DFT results

## polar o-phase of ZrO2 (Pca2₁), ε_biax = 0%, (011) film, monodomain, axes: 1 long, 3 along P (P = 0 in fluorite)
DFT-LDA results
remark: not checked against measurements
d33,eff of a clamped film along the film normal: -1.97 pm/V

## the reaction Ta(NH)Br* → TaBr* + NH* on N-terminated ε-TaN(10-11)
rev-vdW-DF2 results
remark: this method puts whole depositions too far uphill
energy change of the surface reaction, each species adsorbed on its own: 0.29 eV

## a-InGaZnO4 cooled at a rate of 3 × 10¹² K/s, Zn atom (bonded to 5 O; 3.01 Å from the defect) at interstitial H (charge -1; as H on metal; nearest metals Zn at 1.8 Å, In at 2.0 Å, In at 2.4 Å, Ga at 2.7 Å and Ga at 2.7 Å)
HSE06 on r2SCAN geometries results
remark: such values missed their lab check; a learned potential made the glass; usually not the lowest form at this charge
⁶⁷Zn quadrupolar coupling constant C_Q: -13.9 MHz

## bare, unpassivated (10-10) GaN, surface Ga atom (bonded to 3 N, and to O of the adsorbate; 0.1 Å above the adsorbate-free surface's top heavy atom) beside reacted EtOH (split into C2H5O (on Ga) and H (on N)), θ = 1.01 nm⁻²
r2SCAN on r2SCAN+rVV10 geometries results
remark: other products may be lower
Bader charge on Ga in the ground state: 1.71 e
QTAIM charge of Ga in the presence of the core hole, including the hole's charge: 2.05 e

## gas-phase reaction MoO2Br2 + SiH3NHSiH3 → MoO2(N(SiH3)2)Br + HBr, second reactant: a molecular model of an imide bridge; surface modeled: silicon nitride
PBE0-D3(BJ)//ωB97X-D3(BJ) results
remark: not checked against measurements
enthalpy of activation at 298 K (singlet pathway, from separated reactants): 54.8 kJ mol⁻¹

## unsupported 4-cation-layer Hf0.5Zr0.5O2 (111) slab cleaved from the monoclinic P21/c phase, alternating Hf/Zr atomic layers, clean surfaces
HSE06 on r2SCAN+rVV10 geometries results
remark: not checked against measurements; the k-mesh can miss a band edge
E_vac − E_CBM(bulk) averaged over both faces: 2.64 eV

## Al-doped HfO2/SiO2 bilayer on the Si(001) substrate, Hf atom (bonded to 5 O at 1.99 to 2.14 Å; 2.6 Å into the amorphous HfO2 from the SiO2/HfO2 interface nearest the channel's lower face) in a stack
r2SCAN ΔSCF on HSE06 geometries results
remark: atoms' shifts narrowly missed their lab check; one small model of the interface; a final state kept from drawing electrons into an empty level; the frozen core made Hf's shifts 21% too large in test molecules
Hf 4f XPS peak shift towards higher binding energy from the average position inside the amorphous HfO2: -0.12 eV

## molybdenum disilicide (MoSi2) in I4/mmm, no. 139, unsupported (101) film with a thickness of 1.78 nm, made, 18-atomic-layer slab, both surfaces Si-terminated, unrelaxed spacing of 0.99 Å to the subsurface Mo layer, T = 300 K, transport along [1-1-1]
PBEsol on rescaled r2SCAN geometries results
remark: not checked against measurements
ballistic conductance per unit width at E − EF = -0.2 eV: 7.86 G₀/nm
ballistic conductance per unit width at E − EF = -0.1 eV: 7.24 G₀/nm
ballistic conductance per unit width at E − EF = +0.1 eV: 6.60 G₀/nm
ballistic conductance per unit width at E − EF = +0.2 eV: 5.52 G₀/nm